Computed values

HSE predicts that Zn₃CoN (#123) has a calculated band gap of 0.00 eV.